Ba3(AsO4)2 [R-3m], temperature: 1300, phases: crystal by r²SCAN => AIMD crystal volume at 1300 K 17.05 Å3/atom